Calculated properties

formula & system & theory & remark & result \\
\hline
m-HfO2(010) between Pt(111) electrodes & Hf atom (bonded to 5 O at 1.99 to 2.22 Å, 1 H at 2.31 Å and 1 Pt at 3.00 Å; bonded to the added H; 3.0 Å into the monoclinic HfO2(010) from the electrode's outer plane) at H on O's site (1.7 Å into the monoclinic HfO2(010) from the electrode's outer plane) in a stack & DFT-r2SCAN & one small model of the interface & Bader charge on Hf in the ground state 2.58 e; core-hole-induced increase in on-site electron occupation for bands within about 1 eV of EF 0.19 \\
sulfur in place of carbon close to where SiO2 meets the polar surfaces of the 4H polytype of SiC & interface 1: SiO2 on Si-face 4H-SiC(0001), depth in SiC: 1.2 Å, nearest neighbors of site: 4 Si & DFT-HSE06 & one site in one model; this method missed its lab check & +2/0 CTL referenced to the 4H-SiC VBM 2.56 eV; ε(+2/0) relative to the conduction band minimum of 4H-SiC, measured downward 0.58 eV; defect level (+2/0) above EV of a-SiO2 4.72 eV; E_CBM(a-SiO2) − ε(+2/0) 2.75 eV \\
CH3C(CH2)OH on Al/Ru-terminated RuAl(110) & - & rev-vdW-DF2 & this method missed its lab check & adsorption energy (negative values indicate binding) -1.41 eV; energy of formation from CH4(g), H2O(g) and H2(g) 1.94 eV \\
bare Al(111) surface & reaction AlMe3 → AlMe2* + Me* (dissociative adsorption), cell cross-section 1.10 nm² parallel to the surface & r2SCAN+rVV10 & - & zero-point energy correction to the activation energy from the adsorbed state 0.00 eV; ZPE correction to the transition state energy, referenced to the separated reactants 0.03 eV; zero-point vibrational energy (ZPVE) correction to the adsorption energy of the reactant before it reacts 0.03 eV; ZPE correction to the reaction energy, separated reactants → product 0.02 eV \\